Simulation summary

Within CCSD(T)//ωB97X-D3(BJ), the gas-phase dissociative electron attachment e⁻ + CrO2H(OiPr) → Cr(O)H(OiPr)⁻ + O (remark: not checked against measurements; a large triples correction) is found to have a thermochemical threshold energy at 0 K of 3.84 eV.
The point defect $\mathrm{Fe_{i}}$ in gallium monoarsenide (GaAs) (charge +1, spin 3/2, about C3v symmetry, nucleus: Ga with 4 As at 2.45 to 2.47 Å, 4.74 Å from the atom with the most spin, mean of 3 alike) was studied in PBEsol on HSE06 geometries, where its net spin on the atom (in its Voronoi cell) equals 0.006 electrons.
A surface Hf atom (bonded to 6 O, and to O of the adsorbate; 1.9 Å below the adsorbate-free surface's top heavy atom) beside intact adsorbed HCOOH on hydroxylated ($\bar{1}$11) facet of m-HfO$_{2}$ bearing 2.3 terminal and 2.3 bridging OH groups plus 2.3 adsorbed H$_{2}$O per nm² (adsorption density 0.76 nm⁻²) was studied in PBEsol ΔSCF on r²SCAN+rVV10 geometries (remark: its lab check passed, but had no case like this; its calibration, in a metal, may not carry over; at best metastable, as a reacted form is lower; less sure for a transition metal in a compound), where its core-level Hf 4f7/2 binding energy (from the vacuum level of the adsorbate-free surface, calibrated to one measured line) equals 20.82 eV.
Within PBEsol on rescaled r²SCAN geometries, a freestanding 0.72 nm (10$\bar{1}$0) film of rhenium (Re) in No. 194 (6 atomic planes, top and bottom Re-terminated and truncated 0.80 Å above the next plane, [1$\bar{2}$10] transport at 300 K) (remark: not checked against measurements) is found to have a ballistic conductance per width of 12.5 G₀/nm, a ballistic conductance per cross-sectional area of 1.36 ×10¹⁵ S/m², a ratio to the bulk's ballistic conductance per area of 1.18 and a ratio to the bulk's conductivity (at the same constant relaxation time) of 1.07.
Within PBEsol on HSE06 geometries, a nearest-neighbor $\mathrm{Al_{Si}}$–$\mathrm{v_{O}}$ pair in zircon-type ZrSiO$_{4}$ (charge +2, spin 1/2, about C1 symmetry, nucleus: O with 1 Si at 1.62 Å and 2 Zr at 2.18 to 2.28 Å, 2.45 Å from the atom with the most spin) is found to have an isotropic ¹⁷O hyperfine coupling a of -5.20 MHz, an axial ¹⁷O hyperfine coupling b (A∥ = a + 2b) of -4.08 MHz and a net spin on the atom (in its Voronoi cell) of 0.023 electrons.
A gain peak (mostly the scissor of NH2 bonded to Hf) in the infrared difference spectrum (after less before, reacting groups only, field normal to the surface, 20 cm-1 line width) of the step N-Hf(NH2)(NMe2)2* + NH3 → N-Hf(NH2)2(NMe2)* + HNMe2 (earlier: Hf(NMe2)4 binds at N-H and loses NMe2 as HNMe2, then NH3 replaces the grafted group's NMe2 with NH2, releasing HNMe2) on β-Si$_{3}$N$_{4}$(0001) with 6.0 NH$_{2}$/nm² and 6.0 NH/nm² (1.5 nm² surface cell) was studied in r²SCAN+rVV10 (remark: not checked against measurements; the product may have lower forms), where its infrared intensity gained (per cell, as that of one line of the same height) equals 13 km/mol.
Within DFT (PBEsol), a 4-atom Rh cluster on Si(111), with one CH3 on each top Si atom (lowest form found, unreacted with the surface) (remark: the same calculation in r2SCAN+rVV10 missed its lab check; may include a change of the surface itself; an atom lies within the surface; the lowest form lies wholly beneath the top layer; a much lower form may have been missed; the flat form isn't level) is found to have a binding energy per atom against isolated adatoms (positive if bound) of 0.82 eV, an energy to detach one atom as an isolated adatom of 1.43 eV, an energy per atom relative to the bulk metal of -0.08 eV and a binding energy per atom against free atoms (positive if bound) of 6.75 eV.
Within r2SCAN meta-GGA, Sc on Al's site next to a vacancy of N in wurtzite AlN in P63mc (in its lowest form at each charge) (remark: not checked against measurements) is found to have a relaxation volume (charge -1, Fermi level at the valence band top) of 6.0 Å³, a relaxation volume (charge -1, Fermi level at the conduction band bottom) of -0.8 Å³, a slope of the formation energy with tensile biaxial strain in the (001) plane (charge -1, Fermi level at the valence band top) of -237 meV/%, a slope of the formation energy with tensile strain under uniaxial stress along [100] (charge -1, Fermi level at the valence band top, minimum over orientations) of -113 meV/% and a slope of the formation energy with tensile strain under uniaxial stress along [100] (charge -1, Fermi level at the valence band top, maximum over orientations) of -70 meV/%.
one Y atom on free-standing monolayer InSe with one Se vacancy in the upper face was studied in r²SCAN+rVV10 (remark: this method missed its lab check; may not be converged), where its energy relative to the free atom (at the transition state for passing through) equals -3.35 eV, its energy relative to bulk Y (at the transition state for passing through) equals 0.98 eV and its energy relative to an adatom on the pristine sheet (at the transition state for passing through) equals 0.15 eV.
Within rev-vdW-DF2, the elementary step Al(CH$_{3}$)$_{3}$* → Al(CH$_{3}$)$_{2}$* + CH$_{3}$* on Al$_{3}$Sc(111) (Al/Sc termination) precovered with 4.3 N(CH$_{3}$)$_{2}$ per nm² (supercell area of 1.16 nm²) (remark: this method puts whole depositions too far uphill; the surface itself rearranges) is found to have a reaction energy (each species adsorbed separately) of -0.11 eV.
S on As's site at the As core of the 30° Shockley partial in AlAs in F-43m (Burgers vector 1/6⟨112⟩, line along ⟨110⟩, glide plane (111), core structure: glide set, with its core atoms paired along the line, one defect per 16.1 Å of line) was studied in r2SCAN meta-GGA (remark: this method missed its lab check in Si; includes the potential of a charged line, which depends on the cell), where its binding energy to the dislocation (positive if they attract, Fermi level 0.69 eV above the valence band) equals 0.81 eV and its binding energy to the dislocation (positive if they attract, Fermi level 1.05 eV above the valence band) equals 1.53 eV.
Within PBEsol at r²SCAN's lattice, the point defect $\mathrm{Li_{In}}$ in indium monophosphide (InP) (-2 charge state, T$_{d}$ symmetry) is found to have a mean distance from Li to 4 P neighbours (for the defect's Li, 64-site cell, one k-point) of 2.442 Å.